Simulation summary

roquesite (copper indium disulfide), (110) surface plane, 5.8 Å thick
functional: PBEsol
ionization potential: 5.21 eV
expt.: CuInS2 (I-42d): ionisation energy 5.05 eV

NbWO4 (space group P-42_1m), (100) surface plane, 7.4 Å thick
functional: r2SCAN
density of states within about 0.2 eV of the Fermi level: 0.128 states/eV per atom